Q: What does r²SCAN give for Ti4Cr2C3As3 (space group C2/c, no. 15)?
A: The net magnetization is 0.00 Bohr magnetons per atom.

Q: What does r²SCAN give for YMnPt6 (space group P4/mmm, no. 123)?
A: The net magnetization is 0.59 Bohr magnetons per atom.

Task: estimate the r²SCAN result for Sr3Mn2N4 (space group Pnna, no. 52).
Answer: net magnetization 0.00 Bohr magnetons per atom

Q: What does r²SCAN give for Eu3ReO6 (space group P21/c, no. 14)?
A: The net magnetization is 2.20 Bohr magnetons per atom.

Task: estimate the r²SCAN result for NiPdAu2 (space group P4/mmm).
Answer: net magnetization 0.00 Bohr magnetons per atom

Q: What does r²SCAN give for LiCe2In3 (space group P63/mmc, no. 194)?
A: The net magnetization is 0.00 Bohr magnetons per atom.

Task: estimate the r2SCAN+U result for PaMo5O16 (space group P2, no. 3).
Answer: net magnetization 0.00 Bohr magnetons per atom

Q: What does r2SCAN+rVV10 give for K2Eu2BiSb (space group P4mm, no. 99)?
A: The net magnetization is 2.33 Bohr magnetons per atom.